DFT results

- Bi₂TeS₅ in Cmcm, holes in the valence band: r2SCAN + SOC (remark: The undoped crystal's own electrons and holes change the coefficient by 10 μV/K or more up to 10¹⁹ per cm³ at 600 K and up to 10²⁰ at 900 K, and the second set's often at heavier doping and lower temperature too. Those values, of which some even have their sign reversed, hang on the gap, and on giving electrons and holes the same relaxation time. r2SCAN usually makes a gap too narrow. HSE06 gives these bands a gap of 0.59 eV) highest power factor over relaxation time (300 K) 19 ×10¹⁰ W/(m K² s), highest power factor over relaxation time (600 K) 32 ×10¹⁰ W/(m K² s), highest power factor over relaxation time (900 K) 42 ×10¹⁰ W/(m K² s)
- elpasolite K₂NaScF₆, holes in the valence band: r2SCAN + SOC (remark: The holes are so heavy that they may hop rather than move in bands, which the calculation assumes) highest power factor over relaxation time (300 K) 28 ×10¹⁰ W/(m K² s), highest power factor over relaxation time (600 K) 32 ×10¹⁰ W/(m K² s), highest power factor over relaxation time (900 K) 32 ×10¹⁰ W/(m K² s)
- YSe₂ in P2₁/c, n-type conduction: r2SCAN + SOC (remark: The undoped crystal's own electrons and holes change the coefficient by 10 μV/K or more up to 10¹⁸ per cm³ at 300 K, up to 10¹⁹ at 600 K and up to 10²⁰ at 900 K, and the second set's often at heavier doping and lower temperature too. Those values, of which some even have their sign reversed, hang on the gap, and on giving electrons and holes the same relaxation time. r2SCAN usually makes a gap too narrow. HSE06 gives these bands a gap of 0.54 eV) highest power factor over relaxation time (300 K) 5.8 ×10¹⁰ W/(m K² s), highest power factor over relaxation time (600 K) 19 ×10¹⁰ W/(m K² s), highest power factor over relaxation time (900 K) 33 ×10¹⁰ W/(m K² s)
- SrPdP₂O₇ in Imma, n-type conduction: HSE06 + SOC (remark: The electrons are so heavy that they may hop rather than move in bands, which the calculation assumes) highest power factor over relaxation time (300 K) 6.1 ×10¹⁰ W/(m K² s), highest power factor over relaxation time (600 K) 6.8 ×10¹⁰ W/(m K² s), highest power factor over relaxation time (900 K) 6.1 ×10¹⁰ W/(m K² s)